## amorphous SiO₂ with 4.1 OH/nm², reaction O-H* + HfCp2Cl2 → O-Hf(C5H5)Cl2* + CpH (HfCp2Cl2 = dichlorobis(cyclopentadienyl)hafnium) at a full inhibitor layer of (dimethylamino)trimethylsilane (bound by SiMe3(NMe2) + H* → SiC3H9* + C2H7N; 2.8 per nm²), 1.45 nm² cell
HSE06-D3(BJ)//r2SCAN+rVV10 results
remark: not checked against measurements; a higher saddle may lie on the way; a spectator ligand has slipped on or left its metal; one patch of a glass that a learned potential made; the slab has a lower form
transition-state energy (relative to the separated reactants): 3.45 eV
activation barrier (from the adsorbed state): 4.18 eV
shift of the transition-state energy by the inhibitor (inhibited less uninhibited surface, each at its best site): 3.33 eV